Calculated properties

amorphous In-Ga-Zn oxide (In:Ga:Zn = 3:2:1), Ga atom (bonded to 5 O; 3.77 Å from the defect) at interstitial H (charge -1; as H on metal; nearest metals In at 1.8 Å, Ga at 2.5 Å, Zn at 2.7 Å, In at 3.0 Å and Ga at 3.1 Å) by r²SCAN (remark: such values missed their lab check; a learned potential made the glass; usually not the lowest form at this charge) => quadrupole coupling C_Q of ⁷¹Ga -18.6 MHz, field-gradient asymmetry η 0.25
diffusion of the pair of substitutional C and a vacancy on N sites along the Σ3 (111)[1-10] symmetric tilt grain boundary in rock-salt TiN by RPBE (remark: not checked against measurements) => migration barrier (along [1-10]) 3.65 eV, migration barrier (along [11-2]) 3.65 eV, migration barrier in the easiest direction minus the bulk's -0.48 eV, migration barrier in the easiest direction minus the bulk's, plus the segregation energy -0.62 eV
cubic indium phosphide [F-43m], phosphorus interstitial (P(i)), charge +3, Td symmetry, local vibrational mode: the highest of 2 found about its light atoms, 3-fold degenerate, in a phonon gap by r²SCAN (remark: its lab check passed, but had no case like this; further local modes may be missing; may depend on the cell's size and k-points) => harmonic wavenumber 262 cm-1, harmonic wavenumber (from the fewer displacements used to compare functionals) 264 cm-1
clean (110) face of InAs, reaction In(CH3)3(g) → In(CH3)2* + CH3* (dissociative adsorption; In(CH3)2 goes to the As atom and CH3 to the In atom) at two bonded surface atoms (bare In and bare As), 1.57 nm² cell by r2SCAN+rVV10 (remark: this method missed its lab check on barriers; no saddle was found; the barrier from the intact adsorbed state is unknown) => activation barrier (from the start of the path) 0.00 eV
polar orthorhombic (Pca21) ZrO2 with Al on 6.25% of the cation sites and Cl on 3.12% of the anion sites, stress-free, one quasi-random Zr30Al2O62Cl2 cell, lowest unconstrained path found for polarization reversal in 32 formula units by r2SCAN+rVV10 => volume per cation site (at the transition state) 33.78 Å³, calculated band gap (at the transition state) 4.26 eV
wurtzite AlN [P63mc], Zr on Al's site next to interstitial H, charge -1, spin 1/2, about Cs symmetry, nucleus: N with 3 Al at 1.81 to 1.90 Å and 1 Zr at 2.09 Å, 2.09 Å from the atom with the most spin, mean of 2 alike by HSE06 => isotropic ¹⁴N hyperfine coupling a 2.93 MHz, axial ¹⁴N hyperfine coupling b (A∥ = a + 2b) 1.65 MHz, quadrupole coupling eQVzz/h of ¹⁴N -0.87 MHz, field-gradient asymmetry η 0.83, net spin on the atom (in its Voronoi cell) 0.044 electrons, net s spin on the atom (in its PAW sphere) 0.001 electrons
MFM capacitor at V = 0 (film: Pca21 Hf0.5Zr0.5O2 (001), both electrodes: Mo (110)), 8 cation planes thick, ordered alloy, bcc Mo strained to fit the film, abrupt single-domain model, polarization counted from cubic fluorite, with Mg in place of all the outermost cations and 1 O removed for each outermost cation at its top interface by LDA on r2SCAN+rVV10 geometries (remark: not checked against measurements) => difference between the polarities in the two interfaces' mean electron barrier (polarized up minus down) 0.06 eV, energy difference between the polarities (polarized up minus down) -0.34 J/m²
amorphous ternary oxide containing indium and zinc in a mole ratio of 1 to 2, In atom (bonded to 6 O; to 5 O without the defect; 3.86 Å from the defect) at interstitial H (charge -1; as a hydroxyl; nearest metals Zn at 2.5 Å, Zn at 2.5 Å, In at 2.7 Å, In at 2.9 Å and Zn at 3.0 Å) by LAK on r2SCAN geometries (remark: such values missed their lab check, which had only other elements; a learned potential made the glass; it may ionize in a larger cell; metals trap two of the electrons, and in HSE06 such forms are almost never as stable as charge +1; includes a lasting rearrangement of the glass) => quadrupole coupling C_Q of ¹¹⁵In 91 MHz
amorphous ternary oxide containing gallium and zinc in a mole ratio of 2 to 1, O atom (neighbours Ga at 1.83 Å (which has 4 O), Zn at 1.93 Å (4 O), Ga at 2.10 Å (5 O)), defect-free, quenched sample 6, 1 eV broadening, energy scale calibrated to ZnO's measured peak by r2SCAN with half a core hole (remark: such values missed their lab check; a learned potential made the glass) => onset of the O K-edge absorption (where the cross-section reaches 0.25 Mb) 531.67 eV, centroid of the O K-edge absorption (over 528 to 548 eV) 539.06 eV, peak energy of the O K-edge absorption (1st of 3 peaks) 533.9 eV, peak energy of the O K-edge absorption (2nd of 3 peaks) 538.9 eV, peak energy of the O K-edge absorption (3rd of 3 peaks) 544.0 eV
aluminum (Al) [Fm-3m], atomic H_ads on the (111) face, unreconstructed, with the B step (close-packed, with a triangular microfacet), on the vicinal (332) surface with terraces 13.1 Å wide, one H per 8.5 Å of step by RPBE on rescaled PBEsol geometries (remark: the same calculation in r2SCAN+rVV10 missed its lab check) => binding energy to the step (from its best terrace site to its best step site, positive if it gathers at steps) 0.30 eV, change in the step energy per length (on moving the H from the terrace to the step) -34 meV/Å, log10 of the ratio of its best step site's occupancy to its best terrace site's (dilute Boltzmann estimate at 25 °C) 5.0, log10 of the ratio of its best step site's occupancy to its best terrace site's (dilute Boltzmann estimate at 200 °C) 3.2, log10 of the ratio of its best step site's occupancy to its best terrace site's (dilute Boltzmann estimate at 400 °C) 2.2
SiO2 on 4H-SiC(1-100), C atom (bonded to 3 Si at 1.79 to 1.81 Å; 2.8 Å from the defect's centre; 0.8 Å into the 4H-SiC from the interface) at C on Si's site (charge -1; spin moment 1 μB; 2.3 Å into the 4H-SiC from the interface) in a stack by PBEsol ΔSCF on HSE06 geometries (remark: atoms' shifts narrowly missed their lab check; one small model of the interface; the mean of any spin-split line) => core-level C 1s binding-energy shift (relative to the same atom without the defect) -2.22 eV
the reaction Al(C2H5)2* + CuCl* → Al(C2H5)2Cl* + Cu* on Al/Cu-terminated η2-CuAl(001) (axes b < c < a) by harmonic transition-state theory on RPBE//rev-vdW-DF2 (remark: the path's real top is probably higher; only an estimate, as no saddle converged) => log10 of the forward rate constant in s⁻¹ (200 °C, per site at unit coverages) 5.9, log10 of the forward rate constant in s⁻¹ (300 °C, per site at unit coverages) 7.1, log10 of the forward rate constant in s⁻¹ (400 °C, per site at unit coverages) 7.9, log10 of the backward rate constant in s⁻¹ (300 °C, per site at unit coverages) 7.5